bulk GaF3 (R-3c), etch reaction GaF3(s) + 3 Htfac(g) → Ga(tfac)3(g) + 3 HF(g) (tfac = trifluoroacetylacetonate)
functional: RPBE//r2SCAN+rVV10
remark: only r2SCAN+rVV10 has a lab check's verdict
overall reaction energy, normalized per atom removed: 0.96 eV

bulk MgF2 (P42/mnm), etch reaction MgF2(s) + THF(g) → MgF2(THF)(g)
functional: r2SCAN+rVV10
overall reaction energy, normalized per atom removed: 3.04 eV

MgCl2 (10-14), reaction Mg* + 2 Cl* + CH3SH(g) → Mg vacancy + MgCl(SCH3)(g) + HCl(g) at a top Mg atom (originally bonded to 5 Cl), 1.56 nm² slab cell
functional: RPBE//r2SCAN+rVV10
remark: r2SCAN+rVV10 missed its lab check on which materials etch
overall reaction energy, normalized per atom removed: 2.82 eV

surface-fluorinated monoclinic ZrO2(-111) (F coverage: 18.0 atoms/nm²), reaction Zr* + 4 F* + 3 H(Me2amd)(g) → Zr vacancy + ZrF(Me2amd)3(g) + 3 HF(g) (Me2amd = N,N'-dimethylacetamidinate) at a top Zr atom (originally bonded to 6 F; already out on the surface, 6.4 Å from its lattice site), reconstructed surface, 1.33 nm² cell
functional: r2SCAN+rVV10
remark: this method missed its lab check on which materials etch; the surface has many rebuilt forms, and lower ones may exist; the surface is metastable, as it has a lower form
overall reaction energy, normalized per atom removed: 3.94 eV

β-ZrF4(-111) slab, reaction Zr* + 4 F* + 3 HI(g) → Zr vacancy + ZrFI3(g) + 3 HF(g) at a top Zr atom (originally bonded to 6 F), 1.80 nm² slab cell
functional: ωB97M-V//r2SCAN+rVV10
remark: r2SCAN+rVV10 missed its lab check on which materials etch
overall reaction energy, normalized per atom removed: 3.80 eV

crystalline MnCl2 (R-3m), etch reaction MnCl2(s) + CH3COOH(g) → MnCl(CH3COO)(g) + HCl(g)
functional: HSE06-D3(BJ)//r2SCAN+rVV10
remark: only r2SCAN+rVV10 has a lab check's verdict
overall reaction energy, normalized per atom removed: 2.60 eV

ZnF2(110) with one added ZnF2 unit, reaction Zn* + 2 F* + 2 HCOOH(g) → Zn(HCOO)2(g) + 2 HF(g) at the added Zn atom (originally bonded to 5 F), 1.65 nm² slab cell
functional: rev-vdW-DF2//r2SCAN+rVV10
remark: r2SCAN+rVV10 missed its lab check on which materials etch
overall reaction energy, normalized per atom removed: 1.44 eV

crystalline MgO (Fm-3m), etch reaction MgO(s) + 2 HCl(g) + NMe3(g) → MgCl2(NMe3)(g) + H2O(g)
functional: ωB97M-V//r2SCAN+rVV10
remark: only r2SCAN+rVV10 has a lab check's verdict
overall reaction energy, normalized per atom removed: 0.07 eV